r2SCAN+U predicts that ZnInVF6 in C2 has a ΔE<sub>f</sub> of -2.66 eV per atom. r2SCAN predicts that Sr<sub>2</sub>Ir<sub>7</sub>In<sub>12</sub> in #174 has an occupation n_5d per Ir atom of 8.3, a mean energy of the filled iridium 5d states measured from the Fermi level of -2.20 eV, an occupation n_5s per In atom of 1.1, a mean energy of the filled indium 5s states measured from the Fermi level of -5.95 eV, an occupation n_5p per In atom of 2.0 and a mean energy of the filled indium 5p states measured from the Fermi level of -3.60 eV. r2SCAN predicts that Mg<sub>3</sub>HfNi<sub>8</sub> in #160 has a CIELAB lightness L* of 82, a CIELAB red-green coordinate a* of 0.00, a colour coordinate b* of 8 and a C* value in CIELAB color space of 8. r2SCAN+U predicts that Ni5O8 in Imm2 has a magnetic moment per atom of 0.00 μB/atom.